Computed values

crystal & space group & case & functional & result \\
\hline
Rh₅CoAl₄ (110) surface & #123 & 4.2-Å-thick slab & GGA-PBEsol & WF 4.87 eV \\
PdAu₇Ag₄ & #2 & neutral Ag vacancy (VAg) (next to 3 Ag and 9 Au), 24 atoms/cell & SOGGA & density of states N(E) averaged over approximately E_F ± 0.4 eV 0.306 states/eV per atom \\
YTi2Rh2 & I4/mmm & neutral Ti-on-Rh antisite, 25-atom cell & r²SCAN & density of states N(E) averaged over approximately E_F ± 0.4 eV 0.906 states/eV per atom \\
NbVInC & #164 & - & r2SCAN+rVV10 & density of states N(E) averaged over approximately E_F ± 0.4 eV 0.551 states/eV per atom \\